Computed values

r2SCAN+rVV10 run on Si(111), with one H on each top Si atom, etch step (*Si)SiI3 + HF(g) + H2O(g) → *SiH + H2O(g) + SiI3F(g) (HF breaking the last Si-Si back bond, with H2O as the proton's relay), 1.15 nm² cell finished: length of the newly formed Si–H bond in the product = 1.50 Å